First-principles data

Mn2Cu3 (#139), +0.5% uniaxial strain along [100] by MACE-MPA-0 (machine-learned potential) → atomic volume 13.1 Å^3/atom